PBE0-D3(BJ)/SMD//B3LYP-D4 gives acid hydrolysis of the Si–O bond in the SiO2 cluster model SiF3-OSi(OH)3 by aqueous H3O⁺ (2 additional explicit water molecules, 1 M etchant, associative mechanism) (remark: this method missed its lab check; probably too high, as the hydronium must stay beside the bond) a ΔG(separated reactants → adduct Int4) at 25 °C of 69.6 kJ/mol, a Gibbs energy change from the separated reactants to the fifth transition state (Si–O bond rupture) at 25 °C of 78.8 kJ/mol and a ΔG of the product complex vs. separated reactants (25 °C) of 44.1 kJ/mol. DLPNO-CCSD(T)/CBS//B3LYP-D4 plus ωB97M-V/SMD solvation gives the aqueous cleavage of the Si-H bond of SiF3-H by HF2⁻ with NH4⁺ (3 further explicit waters, etchant at 1 mol/L, its parts already together, associative path) (remark: this method missed its lab check) a ΔG(separated reactants → adduct Int4) at 25 °C of 0.4 kJ/mol, a Gibbs energy of the fifth transition state relative to the separated reactants (Si-H breaks and H transfer, 25 °C) of 11.7 kJ/mol and a ΔG of the product complex vs. separated reactants (25 °C) of -124.4 kJ/mol. PBE0-D3(BJ)/SMD//B3LYP-D4 predicts that H3PO4-assisted hydrolysis of the Si–O bond in SiF3-OHf(OH)3 (hafnium silicate cluster model) in aqueous solution (3 additional explicit water molecules, 1 M etchant, associative mechanism) (remark: this method missed its lab check; includes the metal's uptake of water; the metal may hold too few waters; forms with a further bridge, which can be much lower, were left out) has a ΔG(separated reactants → adduct Int4) at 25 °C of -7.2 kJ/mol, a Gibbs energy change from the separated reactants to the fifth transition state (Si–O bond rupture) at 25 °C of 1.3 kJ/mol and a ΔG of the product complex vs. separated reactants (25 °C) of -39.9 kJ/mol. ωB97M-V/SMD//B3LYP-D4 gives aqueous Ge–N bond cleavage by H2O in GeF3-NHGe(OH)3 (oxidized Ge nitride surface cluster) (+3 explicit H2O, pure H2O, associative) (remark: this method missed its lab check) a ΔG(separated reactants → adduct Int4) at 25 °C of -56.9 kJ/mol, a Gibbs energy change from the separated reactants to the fifth transition state (Ge–N bond rupture) at 25 °C of -14.4 kJ/mol and a ΔG of the product complex vs. separated reactants (25 °C) of -70.4 kJ/mol. LC-ωPBE-D3(BJ)/SMD//B3LYP-D4 gives Ge–N bond cleavage in GeF3-NHGe(OH)3 (a cluster model of an oxidized germanium nitride surface) by HF in aqueous solution (3 additional explicit water molecules, 1 M etchant, associative mechanism) (remark: this method missed its lab check) a ΔG(separated reactants → adduct Int4) at 25 °C of -58.5 kJ/mol, a Gibbs energy change from the separated reactants to the fifth transition state (Ge–N bond rupture) at 25 °C of -14.1 kJ/mol and a ΔG of the product complex vs. separated reactants (25 °C) of -61.4 kJ/mol. r2SCAN-D4/SMD//B3LYP-D4 gives the aqueous cleavage of the Si-O bond of SiF3-OAl(OH)3⁻ (a cluster model of a silicate of Al) by OH⁻ (3 further explicit waters, etchant at 1 mol/L, associative path) (remark: this method missed its lab check; continuum solvation is poor at so high a charge; includes the metal's uptake of water; the metal may hold too few waters; forms with a further bridge, which can be much lower, were left out) a ΔG(separated reactants → adduct Int4) at 25 °C of 9.5 kJ/mol, a free energy of intermediate 5 (adduct) at 25 °C with respect to the separated reactants of -7.9 kJ/mol, a ΔG(isolated reactants → TS6) at 25 °C with the Si-O bond breaking in TS6 of 6.9 kJ/mol and a ΔG of the product complex vs. separated reactants (25 °C) of -30.3 kJ/mol. PBE0-D3(BJ)/SMD//B3LYP-D4 gives the aqueous cleavage of the Si-N bond of SiF3-NHSiF3 (a cluster model of silicon nitride) by HF2⁻ (3 further explicit waters, etchant at 1 mol/L, associative path) (remark: this method missed its lab check; a structure keeps a stray imaginary mode) a ΔG(separated reactants → adduct Int4) at 25 °C of -40.5 kJ/mol. PBE0-D3(BJ)/SMD//B3LYP-D4 gives the cleavage of the Si–O bond by aqueous F⁻ in the Si(OH)F2-OSiH3 cluster model of SiO2 (4 additional explicit water molecules, 1 M etchant, associative mechanism) (remark: this method missed its lab check) a ΔG(separated reactants → adduct Int4) at 25 °C of 34.5 kJ/mol, a Gibbs energy change from the separated reactants to the fifth transition state (Si–O bond rupture) at 25 °C of 34.9 kJ/mol and a ΔG of the product complex vs. separated reactants (25 °C) of -5.8 kJ/mol.